Simulation summary

## Zn2SiO5(110) surface (space group Imm2, orthorhombic), terminated by half a plane of O over ZnO
r²SCAN results
work function φ: 7.0 eV

## Ga8As7P (space group F-43m, cubic), C substituting for As, site 4a at 0 0 0, in the growth that favours it most
r²SCAN with HSE06 band edges results
formation energy with the Fermi level at midgap: 1.43 eV